DFT results

Calculations on InSn16B7F56(20-3) in Cm, monoclinic with r²SCAN+rVV10 (remark: perhaps lowered by a distortion) yield a surface energy σ of 0.24 J m-2.
Calculations on Cu2SrO4 in I41/a, tetragonal with DFT (r2SCAN) yield a density of 5.52 g cm⁻³, an energy relative to competing phases of -90 meV atom⁻¹ and an atomization energy per atom of 4.46 eV per atom.
With DFT (r2SCAN), we obtain for AgCaAsO4 in Pnma, orthorhombic a density of 4.61 g cm⁻³, an energy relative to competing phases of 6 meV atom⁻¹ and an atomization energy per atom of 4.57 eV per atom.
With DFT (r2SCAN), we obtain for YSrF5 in C2/c, monoclinic a magnetic moment of 0.00 μB per atom.
With DFT (r2SCAN), we obtain for the (111) surface of MnFeB2 in Amm2 a surface energy σ of 2.30 J m-2.
Calculations on delafossite AgAlO2 in R-3m with hybrid DFT (HSE06) yield a magnetic moment of 0.00 μB per atom.
With DFT (r2SCAN), we obtain for the (101) surface of Hf2TiN2 in C2/m a surface energy σ of 2.02 J m-2.
Calculations on the (100) surface of Y2MoTe3O12 in Pnma with HSE06, as a correction to r²SCAN+rVV10 yield a HSE06 E_vac − E_VBM at the most stable surface of 7.42 eV and an E_vac − EC (HSE06) of 3.22 eV.